DFT results

tetragonal NaGaF4 (space group #88) by r2SCAN0 → total magnetic moment per atom 0.0 μB/atom
triclinic KSi2BO6 (space group #1) by DFT (PBEsol) → total magnetic moment per atom 0.0 μB/atom
SnTe (space group Pnma) by rev-vdW-DF2 → total magnetic moment per atom 0.0 μB/atom
monoclinic TbNbO4 (space group #13) by r2SCAN meta-GGA (remark: 4f moments left out) → total magnetic moment per atom 0.0 μB/atom
rhombohedral Ca4FeO5 (space group #166) by r2SCAN+rVV10 (remark: the magnetic order is undecided) → total magnetic moment per atom 0.4 μB/atom
rhombohedral SrClF (space group #166) by r2SCAN+rVV10 → total magnetic moment per atom 0.0 μB/atom
triclinic CuVF8 (space group #2) by r2SCAN+U → total magnetic moment per atom 0.2 μB/atom
orthorhombic Ca2Rh5B2 (space group #55) by DFT (PBE) → total magnetic moment per atom 0.0 μB/atom
RbNdTe4 (space group P4/nbm) by DFT (PBE) (remark: 4f moments left out) → total magnetic moment per atom 0.0 μB/atom
rhombohedral MgSiF6 (space group #148) by r2SCAN+rVV10 → total magnetic moment per atom 0.0 μB/atom
NbBi (space group P4/nmm) by DFT (PBE) → total magnetic moment per atom 0.0 μB/atom
KLi3Br4 (space group P63mc) by r2SCAN meta-GGA → total magnetic moment per atom 0.0 μB/atom
Li4CoTiO6 (space group P2/m) by r2SCAN+U → total magnetic moment per atom 0.0 μB/atom
triclinic NiSe4S2Br2 (space group #2) by r2SCAN+rVV10 → total magnetic moment per atom 0.0 μB/atom
trigonal Bi2O2S (space group #164) by r2SCAN+rVV10 → total magnetic moment per atom 0.0 μB/atom
triclinic PbCl2·2H2O (space group #1) by r2SCAN+rVV10 → total magnetic moment per atom 0.0 μB/atom
cubic Cs2Al2S3Br2 (space group #215) by DFT (PBE) → total magnetic moment per atom 0.0 μB/atom
monoclinic Mn3Ga4Si3N10 (space group #5) by r2SCAN meta-GGA → total magnetic moment per atom 0.0 μB/atom
Rb2Ac3AsS4 (space group P63/mmc) by r2SCAN+rVV10 → total magnetic moment per atom 0.0 μB/atom
orthorhombic GeSe·2H2O (space group #36) by r2SCAN+D4 → total magnetic moment per atom 0.0 μB/atom
majindeite (Mg2Mo3O8) by r2SCAN meta-GGA → total magnetic moment per atom 0.0 μB/atom
monoclinic BaBeSiO4 (space group #8) by PBE0 → total magnetic moment per atom 0.0 μB/atom
orthorhombic KHgF3 (space group #62) by r2SCAN+rVV10 → total magnetic moment per atom 0.0 μB/atom
tetragonal Na3PS4 by r2SCAN meta-GGA → total magnetic moment per atom 0.0 μB/atom
Lu2Hf2O7 (space group Cmmm) by HSE06 hybrid DFT → total magnetic moment per atom 0.0 μB/atom
WMn (space group Pm-3m) by DFT (PBE) → total magnetic moment per atom 0.0 μB/atom
tetragonal Ti3W5Cu6 (space group #99) by DFT (PBE) → total magnetic moment per atom 0.0 μB/atom
ThMnNiGe2 (space group I-4m2) by DFT (PBE) → total magnetic moment per atom 0.7 μB/atom
Cs2MnBr5 (space group P4/mmm) by r2SCAN+U → total magnetic moment per atom 0.0 μB/atom
tetragonal GdHg2In5 (space group #139) by r2SCAN meta-GGA → total magnetic moment per atom 0.0 μB/atom
Mn2O3(OH) (space group C2/m) by r2SCAN+U → total magnetic moment per atom 0.6 μB/atom
trigonal NaBaPO4 (space group #156) by DFT (PBE) → total magnetic moment per atom 0.0 μB/atom